Simulation summary

PET-OMat-S (machine-learned potential) gives As substituting for Se (site 2 of 3) in PdNb2Se6 (C2/m) (1 in 30) (remark: doubtful: it includes the strain energy of another functional's geometry) a substitution energy of 1.3 eV.